Simulation summary

Within r2SCAN, the (101) surface plane of τ-AlMn is found to have a work function Φ of 4.65 eV.
The (111) surface of Pt5InSi (P4/mmm) was studied in r2SCAN, where its work function Φ equals 4.94 eV.
Within r2SCAN, the (110) surface plane of cubic Cd₇Zr (Fm3̄m) is found to have a work function Φ of 3.97 eV.
Within r2SCAN, the (0001) surface plane of hexagonal FeRh₃Y₂ (P6₃/mmc) is found to have a work function Φ of 2.78 eV.
Within r2SCAN, the (311) surface plane of C15 Mg₂Th is found to have a work function Φ of 3.49 eV.
The (110) surface plane of cubic GaLi₂Pt (F4̄3m) was studied in r2SCAN, where its work function Φ equals 3.80 eV.
The (112) surface plane of tetragonal DyGa₄V₂ (I4/mmm) was studied in r2SCAN, where its work function Φ equals 4.09 eV.
Within r2SCAN, the (111) surface plane of cubic HfZn₃ (Pm3̄m) is found to have a work function Φ of 3.77 eV.
The (113) surface of Mg2AgCd8 (P4/mmm) was studied in r2SCAN, where its work function Φ equals 4.05 eV.
The (023) surface plane of orthorhombic LiNb₂O₅ (Cmcm) was studied in r2SCAN, where its work function Φ equals 3.24 eV.
The (210) surface plane of cubic InPdTi₆ (Pm3̄) was studied in r2SCAN, where its work function Φ equals 3.96 eV.
The (112) surface plane of orthorhombic HfRh₃Zr₂ (Immm) was studied in r2SCAN, where its work function Φ equals 4.09 eV.
The (011̄2) surface plane of rhombohedral CoFe₆ (R3̄m) was studied in r2SCAN, where its work function Φ equals 3.79 eV.
Within r2SCAN, the (100) surface plane of orthorhombic CuPS (Pnma) is found to have a work function Φ of 4.39 eV.
The (301) surface plane of tetragonal Fe₄Si₇Ta₄ (I4/mmm) was studied in r2SCAN, where its work function Φ equals 4.62 eV.
The (331) surface of Heusler Co2FeSn (Fm-3m) was studied in r2SCAN, where its work function Φ equals 4.29 eV.